Formula  Space group  Method  Remark  Energy of mixing from C and Si in the Fd-3m structure [meV/atom]
tetragonal SiC3  P-4m2, #115  r2SCAN  doubtful: the cell and its end members may not have kept one structure  382.4
cubic Si7C  P-43m, #215  PET-MAD-S 1.6 (machine-learned potential)  -  164.4
3C-SiC  F-43m  PBE  -  -244.7
cubic Si3C5  P-43m, #215  PBEsol  doubtful  171.9